Simulation summary

formula; space group; functional; remark; energy of mixing from KS and KSe in the P63/mmc structure [meV/atom]
K4SeS3; P3m1; DFT-LDA; doubtful: it includes the strain energy of another functional's geometry; 6.058